Formula; Space group; Method; Result
PdAu₃N; #221; r²SCAN+rVV10; electronic density of states near the Fermi level (within about 0.2 eV) 0.139 states/eV per atom
Ga4Al3Sb4As3; R3m; DFT (PBEsol); calculated bandgap energy 0.00 eV